Computed values

Ti2CrMnO8 (Cm); r2SCAN; incompressibility: 194 GPa